r2SCAN+rVV10 gives the reaction O-H* + AlMe2(OiPr) → O-AlMe(OiPr)* + CH4 (AlMe2(OiPr) = isopropoxodimethylaluminium) at a full inhibitor layer of bis(dimethylamino)dimethylsilane (bound by SiMe2(NMe2)2 + H* → SiC4H12N* + C2H7N; 2.1 per nm²) on amorphous SiO<sub>2</sub> with 4.1 OH/nm² (1.45 nm² cell) (remark: one patch of a glass that a learned potential made; the slab has a lower form) a Bader charge of the reacting O atom at the transition state of -1.59 e, a Bader charge of the reacting H atom at the transition state of 0.57 e, a Bader charge of the reacting Al atom at the transition state of 2.48 e and a Bader charge of the reacting C atom at the transition state of -0.72 e.
r2SCAN+rVV10 predicts that the reaction [C5H9O2]* + Mo(CO)6 → [C5H9O2]Mo(CO)5* + CO at a full inhibitor layer of pivalic acid (bound by tBuCOOH + OH* → C5H9O2* + H2O; 3.6 per nm²) on amorphous Al<sub>2</sub>O<sub>3</sub> with 7.2 OH/nm² (1.11 nm² cell) (remark: one patch of a glass that a learned potential made; the slab has a lower form) has a Bader charge of the reacting O atom at the transition state of -1.26 e, a Bader charge of the reacting Mo atom at the transition state of 1.42 e and a Bader charge of the reacting C atom at the transition state of 1.16 e.
r2SCAN+rVV10 gives the reaction O-H* + HfCp(NMe2)3 → O-Hf(C5H5)(NMe2)2* + HNMe2 (HfCp(NMe2)3 = (cyclopentadienyl)tris(dimethylamido)hafnium) at a full inhibitor layer of (dimethylamino)trimethylsilane (bound by SiMe3(NMe2) + H* → SiC3H9* + C2H7N; 2.5 per nm²) on amorphous HfO<sub>2</sub> with 6.7 OH/nm² (1.19 nm² cell) (remark: a surface atom is drawn up, over an unknown barrier; an unconfirmed saddle; one patch of a glass that a learned potential made) a Bader charge of the reacting O atom at the transition state of -1.32 e, a Bader charge of the reacting H atom at the transition state of 0.57 e, a Bader charge of the reacting Hf atom at the transition state of 2.43 e and a Bader charge of the reacting N atom at the transition state of -1.22 e.